Task: estimate the r2SCAN+rVV10 result for a C atom (bonded to 2 H and C, and to 3 W of the surface; one of 2 alike) of intact adsorbed (2,4-dimethylpentadienyl)(ethylcyclopentadienyl)ruthenium on clean (110) surface of tungsten (adsorbed at a surface density of 0.88 × 10¹⁴ per cm²) (remark: partly dissociated, with a bond stretched by over 18%).
Answer: shortest C-H bond distance 1.11 angstrom, maximum C–H bond length 1.12 angstrom, d(C–C) 1.52 angstrom, min. C-W bond length (to surface) 2.25 angstrom, longest C–W bond length to the surface 2.54 angstrom and vertical position with respect to the top non-H surface atom prior to adsorption 1.8 angstrom

Task: estimate the r2SCAN+rVV10 result for a C atom (in a molecule with no bond to the surface; bonded to 3 H and N; one of 2 alike) of intact adsorbed SiMe3(NMe2) on hydroxylated alpha-phase Al$_2$O$_3$ (0001) with 15.3 × 10¹⁴ bridging OH groups per cm² (adsorbed at a surface density of 0.73 × 10¹⁴ per cm²).
Answer: shortest C-H bond distance 1.09 angstrom, maximum C–H bond length 1.10 angstrom, interatomic distance between bonded C and N atoms 1.46 angstrom and vertical position with respect to the top non-H surface atom prior to adsorption 3.1 angstrom

Task: estimate the r2SCAN+rVV10 result for a C atom (bonded to 3 H and Si; one of 3 alike) of intact adsorbed SiMe3(NMe2) on bare Pt(111) (coverage 0.94 per nm²).
Answer: shortest C-H bond distance 1.09 angstrom, maximum C–H bond length 1.10 angstrom, interatomic distance between bonded C and Si atoms 1.85 angstrom and vertical position with respect to the top non-H surface atom prior to adsorption 3.3 angstrom

Task: estimate the r2SCAN+rVV10 result for a C atom (in C2H5; bonded to 3 H and C; 2.4 Å above the adsorbate-free surface's top heavy atom) of reacted AlEt3 (split into C2H5Al (on Ga and N) and 2 × C2H5 (on Ga)) on bare GaN(10-10) (coverage 1.01 per nm²) (remark: other products may be lower).
Answer: shortest C-H bond distance 1.09 angstrom, maximum C–H bond length 1.10 angstrom and d(C–C) 1.53 angstrom

Q: What does r2SCAN+rVV10 give for a C atom (bonded to 3 H and Si; one of 5 alike) of intact adsorbed SiMe3(NHSiMe3) on clean (110) surface of tantalum (adsorbed at a surface density of 0.81 × 10¹⁴ per cm²)?
A: The shortest C-H bond distance is 1.09 angstrom, the maximum C–H bond length is 1.10 angstrom, the interatomic distance between bonded C and Si atoms is 1.87 angstrom and the vertical position with respect to the top non-H surface atom prior to adsorption is 5.0 angstrom.

Task: estimate the r2SCAN+rVV10 result for a C atom (in C2H6N; bonded to 3 H and N; one of 2 alike) of the adsorbed product of the step Zr(NMe2)4 → Zr(NMe2)3* + NMe2* on bare Ge(100) slab with p(2×2) dimer buckling (adsorbed at a surface density of 0.78 × 10¹⁴ per cm²) (remark: the product may have lower forms).
Answer: shortest C-H bond distance 1.09 angstrom, maximum C–H bond length 1.11 angstrom, interatomic distance between bonded C and N atoms 1.45 angstrom and vertical position with respect to the top non-H surface atom prior to adsorption 1.4 angstrom

Q: What does r2SCAN+rVV10 give for a C atom (in C4H10Ga; bonded to 2 H, C and Ga; one of 2 alike) of reacted GaEt3 (split into C4H10Ga (on As) and C2H5 (on Ga)) on pristine GaAs(110) (adsorbed at a surface density of 0.74 × 10¹⁴ per cm²) (remark: other products may be lower)?
A: The shortest C-H bond distance is 1.09 angstrom, the maximum C–H bond length is 1.10 angstrom, the d(C–C) is 1.52 angstrom, the interatomic distance between bonded C and Ga atoms is 1.98 angstrom and the vertical position with respect to the top non-H surface atom prior to adsorption is 2.9 angstrom.

Task: estimate the r2SCAN+rVV10 result for a C atom (bonded to 2 H, O and C; C-O 1.41 Å, C-C 1.51 Å; one of 2 alike) of intact adsorbed Si(OEt)4 on clean (0001) surface of β-Si$_3$N$_4$ (adsorbed at a surface density of 0.67 × 10¹⁴ per cm²) (remark: the surface is metastable, as it has a lower form; partly dissociated, with a bond stretched by over 18%).
Answer: shortest C-H bond distance 1.09 angstrom, maximum C–H bond length 1.10 angstrom and vertical position with respect to the top non-H surface atom prior to adsorption 2.5 angstrom

Q: What does r2SCAN+rVV10 give for a C atom (in C8H24N4Ta; bonded to 3 H and N; one of 8 alike) of the adsorbed product of the step Ta(NMe2)5 → Ta(NMe2)4* + NMe2* on bare Cu(111) (coverage 1.14 per nm²) (remark: the product may have lower forms)?
A: The shortest C-H bond distance is 1.09 angstrom, the maximum C–H bond length is 1.10 angstrom, the interatomic distance between bonded C and N atoms is 1.45 angstrom and the vertical position with respect to the top non-H surface atom prior to adsorption is 3.4 angstrom.

Task: estimate the r2SCAN+rVV10 result for a C atom (in C3H9Si; bonded to 3 H and Si; one of 3 alike) of reacted SiMe3Cl (split into C3H9Si (on O) and Cl (on Zr)) on hydroxylated (001) face of monoclinic-phase ZrO$_2$ bearing 7.5 bridging OH groups per square nanometer (adsorbed at a surface density of 0.93 × 10¹⁴ per cm²) (remark: other products may be lower).
Answer: shortest C-H bond distance 1.09 angstrom, maximum C–H bond length 1.10 angstrom, interatomic distance between bonded C and Si atoms 1.87 angstrom and vertical position with respect to the top non-H surface atom prior to adsorption 1.7 angstrom

Task: estimate the r2SCAN+rVV10 result for a C atom (in C6H18N3Zr; bonded to 3 H and N; one of 6 alike) of the adsorbed product of the step Zr(NMe2)4 → Zr(NMe2)3* + NMe2* on bare monoclinic HfO2(-111) (coverage 0.76 per nm²) (remark: the product may have lower forms).
Answer: shortest C-H bond distance 1.09 angstrom, maximum C–H bond length 1.10 angstrom, interatomic distance between bonded C and N atoms 1.47 angstrom and vertical position with respect to the top non-H surface atom prior to adsorption 1.9 angstrom

Task: estimate the r2SCAN+rVV10 result for a surface C atom (bonded to 3 H, and to O of the adsorbate; 0.1 Å above the adsorbate-free surface's top heavy atom) beside reacted atomic O (turned into CH3O (with CH3 from the slab, on Si)) on amorphous SiO2 with 2.1 OSiMe3 and 2.1 OH per nm² (coverage 0.69 per nm²) (remark: one small patch, and a learned potential made the glass; the surface is metastable, as it has a lower form; other products may be lower).
Answer: shortest C-H bond distance 1.09 angstrom, maximum C–H bond length 1.10 angstrom and interatomic distance of the C-O bond (substrate to adsorbate) 1.42 angstrom